Computed values

Compound; Functional; Remark; 0 K thermochemical threshold energy [eV]
gas-phase dissociative ionization e⁻ + SiMe2(SMe) → SiMe(SMe) + CH3⁺ + 2 e⁻; CCSD(T)//ωB97X-D3(BJ); not checked against measurements; 11.92